Computed values

HgBe4Te5 [I-4], (130) surface by r2SCAN => surface formation energy 0.46 J/m^2
alpha-V2C, (111) surface by r2SCAN => surface formation energy 3.04 J/m^2
magnesium bismuth nitride (Mg2BiN) [P63/mmc, #194], (20-21) surface by r2SCAN => surface formation energy 0.79 J/m^2
SrBiFeTiO6 [Pc], (110) surface by r2SCAN => surface formation energy 0.89 J/m^2
hexagonal close-packed Zr, (11-23) surface by r²SCAN+D4 => surface formation energy 2.00 J/m^2 [observed: Zr (α (hcp), P63/mmc): mean surface energy = 1.9 J/m²]
LiRu2Si [Fm-3m], (111) surface by r2SCAN => surface formation energy 2.09 J/m^2
lanthanum zirconium selenide (La2ZrSe5) [Pnma, #62], (110) surface by r²SCAN+rVV10 => surface formation energy 0.80 J/m^2
wurtzite AlSb [P63mc], (10-10) surface by r2SCAN => surface formation energy 0.57 J/m^2
rubidium bismuth molybdenum oxide (RbBiMo2O8) [P-3m1, #164], (10-12) surface by r2SCAN => surface formation energy 0.17 J/m^2
HfZrCu [Fmmm], (001) surface by r2SCAN => surface formation energy 1.85 J/m^2
kesterite Ag2ZnSnTe4, (110) surface by r2SCAN (remark: may be polar) => surface formation energy 0.35 J/m^2
rhodium palladium cadmium silicide (Rh4Pd6CdSi5) [Pm, #6], (210) surface by PBEsol => surface formation energy 1.70 J/m^2